- 4H-carborundum in P6₃mc, #186, Mo_C, 4H polytype, hexagonal (h) C site, neutral, Mo relaxed off the site, like an interstitial beside a vacancy, averaged over directions: PBEsol (partly with r2SCAN force constants) + T-matrix and Boltzmann transport (remark: the same calculation in r2SCAN missed its lab check; from a small supercell, whose images affect the defect strongly) critical defect concentration for a 10% drop in κ_L at 300 K 1.2e+18 cm^-3, critical defect concentration for a 50% drop in κ_L at 300 K 2.5e+19 cm^-3
- β-trisilicon tetranitride in P6₃/m, #176, Mg_Si, neutral, 2 unpaired electrons, averaged over directions: HSE06 (partly with r2SCAN force constants) + T-matrix and Boltzmann transport (remark: the same calculation in r2SCAN missed its lab check; leaves out scattering by the defect's spin or reorientation; this method makes the pure crystal's conductivity far too high; a defect's relative effect may be much too large; the force constants are rough) critical defect concentration for a 10% drop in κ_L at 300 K 3.1e+18 cm^-3, critical defect concentration for a 50% drop in κ_L at 300 K 4.3e+19 cm^-3
- carbon in Fd3̄m, #227, Sc_C, charge +1, no free-carrier scattering: r2SCAN + T-matrix and Boltzmann transport (remark: this method missed its lab check on dopants that give free carriers; rough, as its electronic state depends on the k-points) critical defect concentration for a 10% drop in κ_L at 300 K 1.2e+18 cm^-3, critical defect concentration for a 50% drop in κ_L at 300 K 1.6e+19 cm^-3
- bixbyite diindium trioxide in Ia3̄, #206, Zn_In, C2-symmetric In site, charge -1, no free-carrier scattering: HSE06 (partly with r2SCAN force constants) + T-matrix and Boltzmann transport (remark: the same calculation in r2SCAN missed its lab check on dopants that give free carriers; the defect's scattering is probably a little low) critical defect concentration for a 10% drop in κ_L at 300 K 3.1e+20 cm^-3
- zinc-blende gallium monoarsenide, Ta_Ga, neutral, 2 unpaired electrons: r2SCAN + T-matrix and Boltzmann transport (remark: this method missed its lab check; leaves out scattering by the defect's spin or reorientation) critical defect concentration for a 10% drop in κ_L at 300 K 1.1e+19 cm^-3, critical defect concentration for a 50% drop in κ_L at 300 K 1.9e+20 cm^-3
- zinc-blende GaP in F-43m, Si on Ga's site, charge +1, no free-carrier scattering: HSE06 (partly with r2SCAN force constants) + T-matrix and Boltzmann transport (remark: the same calculation in r2SCAN missed its lab check on dopants that give free carriers; the defect's scattering is probably a little low) critical defect concentration for a 10% drop in κ_L at 300 K 2e+19 cm^-3, critical defect concentration for a 50% drop in κ_L at 300 K 2.6e+20 cm^-3
- alpha-Al2O3 in R-3c, K on Al's site, charge -2, K relaxed off the site, no free-carrier scattering, averaged over directions: PBEsol (partly with r2SCAN force constants) + T-matrix and Boltzmann transport (remark: the same calculation in r2SCAN missed its lab check on dopants that give free carriers; the defect's scattering is probably a little low) critical defect concentration for a 10% drop in κ_L at 300 K 2.8e+19 cm^-3, critical defect concentration for a 50% drop in κ_L at 300 K 4.9e+20 cm^-3
- monoclinic gallium sesquioxide, oxygen monovacancy (V_O), threefold (two octahedral Ga neighbors) O site, charge +2, no free-carrier scattering, averaged over directions: r2SCAN + T-matrix and Boltzmann transport (remark: this method missed its lab check on dopants that give free carriers; the defect's scattering is probably a little low; a lower structure may have been missed; this charge state may not be the stable one) critical defect concentration for a 10% drop in κ_L at 300 K 1.8e+19 cm^-3, critical defect concentration for a 50% drop in κ_L at 300 K 2.9e+20 cm^-3